[LAK] BaCl2 (barium dichloride) (P-62m, No. 189), uniaxial strain ∥ [0001]: -3%: E(ε) − E(0) = 3.541 meV per atom, tension-positive uniaxial stress = -1.222 GPa
[DFT (LDA)] Pb2SbNbO6 (Pmm2, No. 25): calculated lowest direct band-gap energy E_dir = 1.188 eV
[r²SCAN+rVV10] TiPtSe4 (C2/m, No. 12): D(E) averaged from about 0.2 eV below to about 0.2 eV above EF = 0.103 states/eV per atom
[DFT-r2SCAN] Hf3Si5C4Ge4 (Pm, No. 6) (remark: doubtful: it includes the strain energy of another functional's geometry): formation energy per atom = 0.02 eV atom⁻¹